optB88-vdW//rev-vdW-DF2 gives AlH(CH3) adsorbed on Al/Ni-terminated NiAl(110) precovered with 3.2 CH2CHCH2 per nm² (0.94 nm² cell) (remark: the same calculation in rev-vdW-DF2 missed its lab check on clean surfaces) a formation energy from bulk Al and gaseous CH4 of -0.68 eV and a change in adsorption energy relative to the clean surface (positive = weaker binding) of -0.14 eV. r2SCAN+rVV10//rev-vdW-DF2 predicts that CHCHNH adsorbed on Co/Si-terminated CoSi2(110) (remark: the same calculation in rev-vdW-DF2 missed its lab check) has a formation energy referenced to gas-phase CH4, NH3 and H2 of 1.37 eV. RPBE//rev-vdW-DF2 gives SiH3 on Si-terminated tetragonal WSi2(112) with 16.9 preadsorbed F atoms per nm² (lateral cell area: 1.24 nm²) (remark: the same calculation in rev-vdW-DF2 missed its lab check on clean surfaces; the surface itself rearranges; the layer rearranges into a higher form than its reference, and a lower one may exist; the layer has a lower arrangement that the search missed; may include a further rebuilding of the surface) a ΔE_f [SiH4(g)/H2(g) reference] of 1.09 eV. optB88-vdW//rev-vdW-DF2 gives Al* on Mo(110) with 14.3 pre-adsorbed Al* per nm² (lateral cell area: 1.75 nm²) (remark: the same calculation in rev-vdW-DF2 missed its lab check on clean surfaces) a formation energy relative to Al(s) of -0.07 eV. rev-vdW-DF2 gives SiHCH3 adsorbed on Si/Ti-terminated Ti5Si3(0001) (remark: this method missed its lab check; the program warned about an electronic state) a formation energy referenced to gas-phase CH4, SiH4 and H2 of -1.16 eV. RPBE//rev-vdW-DF2 gives Rh(cyclo[CCHCHCHCH]) adsorbed on Si-terminated MnP-type RhSi(011) (axes b < a < c) precovered with 15.2 Si per nm² (1.58 nm² cell) (remark: the same calculation in rev-vdW-DF2 missed its lab check on clean surfaces; the surface itself rearranges; an adsorbed state may be short-lived) an E_f [reference phases: Rh(s), CH4(g), H2(g)] of 5.43 eV and a change in adsorption energy relative to the clean surface (positive = weaker binding) of -1.00 eV. HSE06 predicts that a-In-Ga-O (In:Ga = 3:1) containing an O_i defect (site mean, E_F set to the CBM, μ = ½E(O2)) (remark: a learned potential made the glass; not checked against measurements, and a related check on crystals missed) has an energy required to form the defect in charge state -2 of -0.31 eV. optB88-vdW//rev-vdW-DF2 predicts that SiH3SiH2SiH2 adsorbed on silicon-terminated IrSi(011) (lattice axes b < a < c) with a precoverage of 5.1 F per nm² (lateral cell area: 1.57 nm²) (remark: the same calculation in rev-vdW-DF2 missed its lab check on clean surfaces) has a ΔE_f [SiH4(g)/H2(g) reference] of -1.45 eV. optB88-vdW//rev-vdW-DF2 predicts that SiH3 adsorbed on Ru/Si-terminated CsCl-type RuSi(110) precovered with 3.1 PF3 per nm² (lateral cell area: 0.97 nm²) (remark: the same calculation in rev-vdW-DF2 missed its lab check on clean surfaces) has a ΔE_f [SiH4(g)/H2(g) reference] of -1.09 eV and a change in adsorption energy relative to the clean surface (positive = weaker binding) of 0.12 eV. HISS gives N replacing O near the interface of an amorphous Al2O3 layer on amorphous InGaZnO4 (2.6 Å into the amorphous Al2O3 from interface 2, at a site bonded to 2 Al, Fermi level at the VBM of amorphous InGaZnO4, against N2 molecules and O2 molecules) (remark: one site in one model; not checked against measurements) a formation energy of the 0 charge state of 5.32 eV and a formation energy of the -1 charge state of 8.69 eV. HSE06 gives interstitial H near the interface of amorphous Al2O3 on amorphous Si3N4 (2.3 Å into the amorphous Si3N4 from interface 2, bonded to 1 N at charge +1, bonded to 1 Al + 1 Si at charge -1, Fermi level at the VBM of amorphous Si3N4, against H2 molecules) (remark: one site in one model; not checked against measurements) a formation energy of the +1 charge state of -1.93 eV. HSE06 predicts that a near-interface O vacancy in polar-face SiO2/4H-SiC interface model 3 (2.3 Å into amorphous SiO2 from interface 2, C face (000-1) of 4H-SiC against SiO2, site bonded to 2 Si, E_F at the 4H-SiC VBM, O2 molecule reference) (remark: one site in one model; not checked against measurements) has a formation energy of the +2 charge state of 5.91 eV, a formation energy of the +1 charge state of 6.01 eV and a formation energy of the 0 charge state of 5.30 eV. RPBE//rev-vdW-DF2 gives SiHCl2 adsorbed on the Si-terminated NbSi2(10-12) surface pre-covered by 11.7 F nm⁻² (lateral cell area: 1.53 nm²) (remark: the same calculation in rev-vdW-DF2 missed its lab check on clean surfaces; the surface itself rearranges; the layer has a lower arrangement that the search missed; may include a further rebuilding of the surface) a formation energy referenced to gas-phase HCl, SiH4 and H2 of -1.39 eV. HSE06 (relaxed in HSE06) predicts that chlorine interstitial (Cl_i) in a-In-Ga-Zn-O with In:Ga:Zn = 3:1:1 (for E_F at the CB minimum and ½Cl2 as the reservoir, at the position where Cl settles at charge -1 as chloride, with bond distances of 2.47 Å to Ga and of 2.68 and 2.92 Å to In) (remark: a learned potential made the glass; not checked against measurements; one site in one model) has an energy required to form the defect in charge state -1 of 0.11 eV. optB88-vdW//rev-vdW-DF2 gives adsorbed CH3CH(CH2)CH3 on the Al-terminated ZrAl3(110) slab in the D0₂₃ structure (remark: the same calculation in rev-vdW-DF2 missed its lab check) a ΔE_f [CH4(g)/H2(g) reference] of 1.93 eV. HISS predicts that a Ga vacancy near the interface of pseudomorphic Al0.25Ga0.75N on GaN(0001) (3.6 Å into the GaN from interface 1, the Ga face, (0001), of GaN against Al0.25Ga0.75N, at a site bonded to 4 N, Fermi level at the VBM of GaN, against α-Ga) (remark: one site in one model; a broken-symmetry spin state; a hybrid's energy for a metal is a doubtful reference; not checked against measurements) has a formation energy of the +1 charge state of 6.69 eV.